Computed values

We ran transition-state theory on optB88-vdW//r²SCAN+rVV10 (no better than guessing on published processes) on the initial uptake of RuO4 after the inhibitor trichloro(propyl)silane (100 Pa; a layer with a one-molecule gap in each cell wherever it stays) on uncovered TiN(100) compared with amorphous SiO₂ having an OH density of 4.1 nm⁻² (P_prec = 10 Pa) (remark: r2SCAN+rVV10 missed its lab check on sticking probabilities; first steps on ideal surfaces, not a film's selectivity; one patch of a glass that a learned potential made; the limits are for a further step that takes 1 s or no time; the slab has a lower form; this approach missed its lab check on selectivity; uptake on TiN(100) may be too high) and found that its lower bound on log₁₀(r_TiN(100)/r_SiO₂) at 150 °C is 10.1, its lower bound on log₁₀(r_TiN(100)/r_SiO₂) at 250 °C is 9.0, its lower bound on log₁₀(r_TiN(100)/r_SiO₂) at 350 °C is 8.2, its upper bound of the log10 uptake-rate ratio of TiN(100) to SiO₂ at 150 °C is 22.2, its upper bound of the log10 uptake-rate ratio of TiN(100) to SiO₂ at 250 °C is 21.1 and its upper bound of the log10 uptake-rate ratio of TiN(100) to SiO₂ at 350 °C is 20.3.